DFT results

Ta2Be3Zn (space group R-3m) by r2SCAN+rVV10 => theoretical density 10.34 g/cm^3, formation energy ΔE<sub>cp</sub> relative to the most competing phases 37 meV per atom, cohesive energy per atom 5.19 eV atom⁻¹, density of states at the Fermi level 0.35 per eV per atom
L10 MnPd (space group P4/mmm, #123) by r2SCAN => theoretical density 9.12 g/cm^3, formation energy ΔE<sub>cp</sub> relative to the most competing phases -79 meV per atom, cohesive energy per atom 4.21 eV atom⁻¹, density of states at the Fermi level 0.11 per eV per atom
Al<sub>2</sub>O<sub>12</sub>Sn<sub>4</sub> (space group P-1, #2) by r2SCAN+rVV10 => theoretical density 4.70 g/cm^3, formation energy ΔE<sub>cp</sub> relative to the most competing phases 344 meV per atom, cohesive energy per atom 4.98 eV atom⁻¹
Ce<sub>3</sub>SbSe<sub>2</sub> (space group P-3m1, #164) by r2SCAN => theoretical density 6.52 g/cm^3, formation energy ΔE<sub>cp</sub> relative to the most competing phases 0 meV per atom, cohesive energy per atom 5.15 eV atom⁻¹
Heusler Co<sub>2</sub>GaHf by r2SCAN => theoretical density 11.18 g/cm^3, formation energy ΔE<sub>cp</sub> relative to the most competing phases -79 meV per atom, cohesive energy per atom 5.14 eV atom⁻¹, density of states at the Fermi level 0.24 per eV per atom
CuGe<sub>4</sub>Hf<sub>2</sub> (space group Cmcm, #63) by r2SCAN+rVV10 => theoretical density 10.15 g/cm^3, formation energy ΔE<sub>cp</sub> relative to the most competing phases -7 meV per atom, cohesive energy per atom 5.33 eV atom⁻¹, density of states at the Fermi level 0.25 per eV per atom
ScSnTh (space group P6<sub>3</sub>/mmc, #194) by r2SCAN => theoretical density 8.42 g/cm^3, formation energy ΔE<sub>cp</sub> relative to the most competing phases 8 meV per atom, cohesive energy per atom 5.01 eV atom⁻¹, density of states at the Fermi level 1.02 per eV per atom
CaPd2Si (space group Pnma) by r2SCAN => theoretical density 6.61 g/cm^3, formation energy ΔE<sub>cp</sub> relative to the most competing phases -27 meV per atom, cohesive energy per atom 4.58 eV atom⁻¹, density of states at the Fermi level 0.36 per eV per atom
LiNbO2 (space group P63/mmc) by r2SCAN => theoretical density 5.75 g/cm^3, formation energy ΔE<sub>cp</sub> relative to the most competing phases -116 meV per atom, cohesive energy per atom 6.03 eV atom⁻¹
BiInTi<sub>6</sub> (space group Amm2, #38) by r2SCAN => theoretical density 6.85 g/cm^3, formation energy ΔE<sub>cp</sub> relative to the most competing phases 9 meV per atom, cohesive energy per atom 4.28 eV atom⁻¹, density of states at the Fermi level 0.74 per eV per atom
InN<sub>3</sub>Sc<sub>4</sub> (space group P6<sub>3</sub>/mmc, #194) by r2SCAN => theoretical density 4.93 g/cm^3, formation energy ΔE<sub>cp</sub> relative to the most competing phases -2 meV per atom, cohesive energy per atom 5.88 eV atom⁻¹, density of states at the Fermi level 0.24 per eV per atom
NbPd<sub>12</sub>Sc<sub>3</sub> (space group P4/mmm, #123) by r2SCAN => theoretical density 10.03 g/cm^3, formation energy ΔE<sub>cp</sub> relative to the most competing phases 0 meV per atom, cohesive energy per atom 5.01 eV atom⁻¹, density of states at the Fermi level 0.26 per eV per atom
Y6As5 (space group C2/m) by r2SCAN => theoretical density 5.21 g/cm^3, formation energy ΔE<sub>cp</sub> relative to the most competing phases 20 meV per atom, cohesive energy per atom 5.19 eV atom⁻¹, density of states at the Fermi level 0.25 per eV per atom
ordered CdSn<sub>0.5</sub>Si<sub>0.5</sub>N<sub>2</sub> (space group Pmn2<sub>1</sub>, #31) by r2SCAN => theoretical density 6.53 g/cm^3, formation energy ΔE<sub>cp</sub> relative to the most competing phases 118 meV per atom, cohesive energy per atom 3.91 eV atom⁻¹
ordered Mg<sub>0.125</sub>Zn<sub>0.875</sub>O (space group Cm, #8) by r2SCAN => theoretical density 5.36 g/cm^3, formation energy ΔE<sub>cp</sub> relative to the most competing phases 12 meV per atom, cohesive energy per atom 3.96 eV atom⁻¹
Cu<sub>2</sub>GeSTe<sub>2</sub> (space group Cmc2<sub>1</sub>, #36) by r2SCAN => theoretical density 5.67 g/cm^3, formation energy ΔE<sub>cp</sub> relative to the most competing phases 71 meV per atom, cohesive energy per atom 3.35 eV atom⁻¹